Computed values

Compound & Case & Functional & Remark & C_Q (e²qQ/h) of ¹⁷O [MHz] & EFG tensor asymmetry \\
\hline
am-InGaZnO$_{4}$ & O atom (of a hydroxyl; neighbours In at 2.18 Å (which has 5 O), In at 2.23 Å (6 O), In at 2.52 Å (6 O); H at 0.970 Å; 0.97 Å from the defect) at interstitial H (charge +1; as a hydroxyl; nearest metals In at 2.6 Å, In at 2.6 Å, In at 2.8 Å, Ga at 3.3 Å and In at 3.3 Å) & LAK on r2SCAN geometries & such values missed their lab check; a learned potential made the glass & -6.95 & 0.59 \\